First-principles data

Calculations on the vacancy–Hf complex (VGe–HfGe) in hexagonal germanium(IV) oxide (charge 0, atom: O with 2 O at 1.41 to 1.50 Å and 1 Hf at 2.74 Å, part of the defect) with r2SCAN ΔSCF (remark: such values missed their lab check) yield a core-level O 1s binding-energy shift (relative to the perfect crystal) of 3.70 eV, an initial-state part of the O 1s shift (relative to the perfect crystal) of 3.87 eV and a final-state (screening) part of the O 1s shift (relative to the perfect crystal) of -0.17 eV. With DD-RSH-CAM, we obtain for Pt at the Y position (PtY) in rhombohedral yttrium oxide fluoride a zero phonon line (electron capture at charge 0) of 5.45 eV, a relaxation energy (electron capture at charge 0) of 1.33 eV, a mean phonon energy (electron capture at charge 0) of 73 meV, a lower bound on the Huang Rhys factor (electron capture at charge 0) of 18.2, a classical barrier to nonradiative capture (electron capture at charge 0) of 3.18 eV and an emission peak if radiative (electron capture at charge 0) of 4.11 eV. With optB88-vdW//rev-vdW-DF2, we obtain for Ir(CH$_2$CHCH$_2$)(CO)$_2$* → Ir(CO)$_2$* + CH$_2$CHCH$_2$* on Ir(100) (remark: this method puts whole depositions too far uphill) a reaction energy (each species adsorbed separately) of -0.36 eV. Calculations on the band of the C-C stretch of CH3 bonded to C (2 modes per cell) at the reacting site after the step ZnEt2 → ZnEt* + Et* on bare Mo(110) (1.1 nm² cell) with r2SCAN+rVV10 (remark: the product may have lower forms) yield a mean length of the stretching bonds of 1.523 Å and a Cartesian force constant between the bond's two atoms (along the bond) of 17.5 eV/Å². With PBEsol on HSE06 geometries, we obtain for the La–La complex (LaZr–LaZr) in ordered Hf$_{0.5}$Zr$_{0.5}$O$_2$ in Pc, no. 7 (polar orthorhombic phase, Hf and Zr in alternate (001) planes, charge -1, spin 1/2, about C1 symmetry, nucleus: Hf with 7 O at 2.00 to 2.36 Å, 2.08 Å from the atom with the most spin) (remark: this charge is never the stable one; the isotropic part lacks core polarization) an isotropic ¹⁷⁷Hf hyperfine coupling a of -15.6 MHz and an axial ¹⁷⁷Hf hyperfine coupling b (A∥ = a + 2b) of -0.67 MHz. Calculations on the reaction Pt(CH3)3Cp(g) + 8 N2H4(g) → Pt(s) + 8 HCN(g) + 7 H2(g) + 8 NH3(g) with rev-vdW-DF2 (remark: this method missed its lab check, putting depositions too far uphill) yield an electronic reaction energy of 1.17 eV, a reaction free energy with each gas at 1 bar (200 °C) of -10.47 eV, a reaction free energy with each gas at 1 bar (300 °C) of -12.42 eV and a reaction free energy with each gas at 1 bar (400 °C) of -14.39 eV. With r2SCAN on r2SCAN+rVV10 geometries, we obtain for an O atom (in O2Ru; bonded to Ru, and to Si of the surface) of reacted RuO4 (split into O2Ru (on Si) and 2 × O (on Si)) on Si(100)-(2×1):F with F–Si–Si–F dimers (coverage 0.85 × 10¹⁴ cm⁻²) (remark: other products may be lower) a Bader charge of O (ground state) of -1.09 e. With r2SCAN, we obtain for a single quintuple layer of AlInTe$_3$ in the α-In$_2$Se$_3$ type with Te-Al-Te-In-Te atomic sheets from the bottom (relaxed from a polar start, tetrahedral metal below and octahedral metal above) (remark: not checked against measurements; another form is lower than the polar one) a lattice constant of 4.251 Å, a thickness between its outer atomic planes of 7.05 Å, a height of the middle anion above the metals' mean of 0.338 Å, an out-of-plane 2D polarization (positive upward) of -9.68 pC/m and an electrostatic potential step (vacuum above minus below) of -1.094 V. Calculations on gaseous SeH(SiMe3) (name: hydrido(trimethylsilyl)selenium) with binary-encounter-Bethe (BEB) theory on G0W0 levels//ωB97X-D3(BJ) (remark: not checked against measurements) yield a total electron-impact ionization cross section at 10 eV of 0.289 Å², a total electron-impact ionization cross section at 12 eV of 1.18 Å², a total electron-impact ionization cross section at 15 eV of 3.31 Å², a total electron-impact ionization cross section at 20 eV of 7.81 Å², a total electron-impact ionization cross section at 30 eV of 13.7 Å² and a total electron-impact ionization cross section at 50 eV of 17.7 Å². Calculations on Pt-for-Ta substitution in amorphous TaB$_2$ (averaged over sites) with RPBE on r2SCAN geometries (remark: not checked against measurements; a learned potential made the glass) yield a substitution energy (against bulk Pt and bulk Ta) of 1.70 eV. With r2SCAN, we obtain for an H atom (of a hydroxyl; nearest O at 0.970 and 2.03 Å; its O has In at 2.26 Å (which has 6 O), In at 2.38 Å (6 O), In at 2.46 Å (6 O)) at interstitial H (charge -1; as a hydroxyl; nearest metals In at 2.5 Å, In at 2.5 Å, In at 2.6 Å, In at 2.9 Å and In at 2.9 Å) in amorphous indium-zinc oxide (5:1 In:Zn) (remark: such values missed their lab check, which had only other elements; a learned potential made the glass; the structure isn't a minimum in HSE06; it may ionize in a larger cell; metals trap two of the electrons, and in HSE06 such forms are almost never as stable as charge +1; includes a lasting rearrangement of the glass) a quadrupole coupling C_Q of ²H of 0.277 MHz and a field-gradient asymmetry η of 0.03. Calculations on the aqueous oxidation of the Si-H bond of SiH(SiH3)2-H (a cluster model of silicon) by HOCl (3 further explicit waters, etchant at 1 mol/L, one-step oxidation) with PBE0-D3(BJ)/SMD//B3LYP-D4 (remark: this method missed its lab check; the change with temperature is unreliable; only the oxidant's O transfer was searched, and its Cl transfer may be much faster) yield a log10 of the Eyring rate per bond in s⁻¹ (80 °C, 1 mol/L of etchant) of -4.9. With rev-vdW-DF2, we obtain for the reaction Ti(C6H6)2* → Ti(cyclo[CCHCHCHCHCH])(C6H6)* + H* on Si-terminated C54-TiSi2(111) precovered with 8.8 Si per nm² (cell cross-section 1.82 nm^2) (remark: the search may have missed a lower arrangement of the layer) a C-H distance in the transition state (breaking bond) of 1.53 Å, a magnitude of the transition state's imaginary frequency (rigid slab) of 952 cm-1, a net Bader charge on the adsorbate in the transition state of -0.17 e and a zero-point correction to the forward barrier of -0.20 eV. Calculations on the vacancy–Sr complex (VO–SrHf) in hafnium(IV) oxide in Pca2$_1$, no. 29 (lowest-energy structure taken separately for each charge) with r2SCAN (remark: not checked against measurements) yield a lowest principal value of the elastic dipole (positive if it expands the crystal) (charge -2, Fermi level at the valence band top) of 10.4 eV, a middle principal value of the elastic dipole (positive if it expands the crystal) (charge -2, Fermi level at the valence band top) of 16.1 eV and a highest principal value of the elastic dipole (positive if it expands the crystal) (charge -2, Fermi level at the valence band top) of 19.7 eV. Calculations on the vacancy–N complex (VY–NO) in cubic yttrium sesquioxide in Ia-3, no. 206 (charge -1, spin 1/2, on the Y site with 6 O at a mean 2.28 Å, about C1 symmetry, nucleus: Y with 5 O at 2.21 to 2.34 Å and 1 N at 2.55 Å, 2.55 Å from the atom with the most spin) with HSE06 (remark: this charge is never the stable one; the isotropic part lacks core polarization) yield an isotropic ⁸⁹Y hyperfine coupling a of 5.84 MHz and an axial ⁸⁹Y hyperfine coupling b (A∥ = a + 2b) of -0.43 MHz. Calculations on the fragmentation Ta(CH$_3$)$_2$(NH)(a) → Ta(CH$_3$)$_2$(a) + NH(a) on (10-11)-oriented ε-TaN with nitrogen termination with optB88-vdW//rev-vdW-DF2 (remark: this method puts whole depositions too far uphill) yield a reaction energy (each species adsorbed separately) of 0.51 eV. With HSE06, we obtain for an As vacancy near the interface of Al2O3 on In0.5Ga0.5As(110) (3.1 Å into the In0.5Ga0.5As from interface 1, the upper (110) face of In0.5Ga0.5As against Al2O3, at a site bonded to 2 Ga + 2 In) (remark: one site in one model) a net spin moment (charge state +1) of 0.00 μB and a shortest distance across the vacancy, In-In (charge state +1) of 3.10 Å. Calculations on the reaction SiHCl3* → SiHCl2* + Cl* on Ni/Si-terminated NiSi(111) precovered with 1.9 (EtCp) per nm² (1.54 nm² cell) with harmonic transition-state theory on optB88-vdW//rev-vdW-DF2 (remark: the same calculation in rev-vdW-DF2 missed its lab check on clean surfaces' barriers; the layer rearranges into a higher form than its reference, and a lower one may exist) yield a log10 of the forward rate constant in s⁻¹ (200 °C) of 0.9, a log10 of the forward rate constant in s⁻¹ (300 °C) of 2.9, a log10 of the forward rate constant in s⁻¹ (400 °C) of 4.3, a log10 of the backward rate constant in s⁻¹ (300 °C, per site at unit coverages) of -9.9 and a log10 of the reaction probability per collision from the gas (300 °C, if the layer doesn't block it) of -7.3. Calculations on an O atom (bonded to 2 In and 2 Zn; 3.61 Å from the defect) at interstitial H (charge +1; as a hydroxyl; nearest metals Zn at 2.4 Å, Ga at 2.5 Å, In at 2.7 Å, In at 2.7 Å and In at 3.0 Å) in a-InGaZnO (In:Ga:Zn = 5:1:6) with r2SCAN (remark: such values missed their lab check; a learned potential made the glass; includes a lasting rearrangement of the glass; the sign means little, as η is near 1) yield a quadrupole coupling C_Q of ¹⁷O of -1.21 MHz and a field-gradient asymmetry η of 0.96. Calculations on an O atom (of a hydroxyl; neighbours In at 2.08 Å (which has 5 O), In at 2.10 Å (5 O); H at 0.997 Å; 1.0 Å from the defect) at interstitial H (charge +1; as a hydroxyl; nearest metals Zn at 2.5 Å, In at 2.6 Å, In at 2.7 Å, In at 3.1 Å and Zn at 3.1 Å) in amorphous In-Zn oxide (In:Zn = 2:1) with HSE06 ΔSCF on r2SCAN geometries (remark: a learned potential made the glass; includes a lasting rearrangement of the glass; without the cell's charged background, about 0.2 eV higher per unit of positive charge) yield a core-level O 1s binding-energy shift (relative to its element's mean in the defect-free film) of 1.07 eV. With r2SCAN ΔSCF on r2SCAN+rVV10 geometries, we obtain for a C atom (in C2H6Ga; bonded to 3 H and Ga; one of 2 alike) of the adsorbed product of the step O-H* + GaMe3 → O-GaMe2* + CH4 on hydroxylated α-Al$_2$O$_3$(0001) surface with 15.3 bridging OH groups per nm² (coverage 0.73 × 10¹⁴ cm⁻²) (remark: not checked against measurements; the product may have lower forms) a core-level C 1s binding-energy shift (relative to C bonded to 3 H and Ga in gaseous GaMe3) of -1.99 eV and an initial-state part of the C 1s shift (relative to C bonded to 3 H and Ga in gaseous GaMe3) of -1.08 eV. Calculations on Pb at the Ga position (PbGa) in gallium mononitride (charge 0, spin 1/2, about C3v symmetry, nucleus: Ga with 4 N at 1.95 to 1.96 Å, 2.92 Å from the atom with the most spin) with PBEsol on HSE06 geometries yield a quadrupole coupling eQVzz/h of ⁶⁹Ga of 4.71 MHz and a net spin on the atom (in its Voronoi cell) of 0.003 electrons. With PW6B95-D3(BJ)//ωB97X-D3(BJ), we obtain for the reactant complex of the gas-phase ligand exchange Cu(acac)2 + Al(C2H5)3 → Cu(C2H5)(acac) + Al(C2H5)2(acac) (doublet; acac: acetylacetonate) (remark: not checked against measurements) an enthalpy at 298 K relative to the separated reactants of -99.9 kJ/mol. With r2SCAN+rVV10, we obtain for the band of the umbrella of CH3 bonded to C (mixed with the wag of CH2 bonded to C and N; 3 modes per cell) at the reacting site after the step O-SiMe3* + SiH2(NEt2)2 → O-SiH2(NEt2)* + SiMe3(NEt2) (earlier: SiMe3(NMe2) binds at O-H and loses NMe2 as HNMe2) on α-cristobalite SiO$_2$(101) surface with 4.9 single silanol groups per nm² (supercell cross-section 1.6 nm²) (remark: such values missed their lab check in r2SCAN+rVV10; the product may have lower forms) a harmonic wavenumber (intensity-weighted mean) of 1401 cm-1.